DFT results

Compound & Space group & Case & Method & Remark & WF [eV] & observed \\
\hline
NbMo$_{5}$ & Cmmm, No. 65 & (010) face, 8.9 Å film & PBEsol & - & 4.64 & - \\
AlTaCSi & R3m, No. 160 & (11$\bar{2}$0) face, 4.6 Å film & revPBE & - & 3.95 & - \\
NbMoCN & P3m1, No. 156 & (11$\bar{2}$0) face, 4.4 Å film & PBE & - & 4.00 & - \\
Au$_{2}$Ge$_{2}$Te$_{5}$ & P$\bar{3}$m1, No. 164 & (11$\bar{2}$0) face, 8.4 Å film & PBE & - & 4.72 & - \\
3R-CaSi2 & R-3m & (10-11) surface, 12.9 Å film & PBE & - & 3.90 & - \\
LaY & R3m, No. 160 & (11$\bar{2}$0) face, 3.7 Å film & PBEsol & - & 1.88 & - \\
B1 HfN & - & (001) face, 6.7 Å film & PBEsol & - & 2.27 & HfN (Fm-3m): work function = 3.7 eV \\
beta-Sn$_{3}$N$_{4}$ & P6$_{3}$/m, No. 176 & (0001) face, 5.2 Å film & PBE & - & 5.78 & - \\
ZrTiGeSi$_{3}$ & C2, No. 5 & (100) face, 4.3 Å film & PBEsol & - & 4.06 & - \\
PtCu2 & I4/mmm & (100) surface, 5.5 Å film & PBEsol & - & 5.32 & - \\
Ti4S4Te3Se & - & sheet & PBE & doubtful & 5.11 & - \\
Hf$_{5}$C$_{2}$N$_{3}$ & R$\bar{3}$m, No. 166 & (100) face, 8.4 Å film & PBE & - & 4.79 & - \\
MnP-type NiSi & - & (001) face, 5.6 Å film & r²SCAN & - & 4.39 & NiSi (Pnma): work function = 4.82 eV \\
CdCl$_{2}$ & - & neutral Cl vacancy (VCl) in a sheet, 36-atom cell & WC & doubtful: a missing or small moment may come from starting with too little spin, or none & 5.29 & - \\
NiAs$_{2}$ & C2/c, No. 15 & (001) face, 13.1 Å film & PBEsol & - & 4.82 & - \\
W & - & (111) face, 4.6 Å film & revPBE & doubtful & 3.88 & work function = 4.4 eV (single crystal, (111) face, clean surface) \\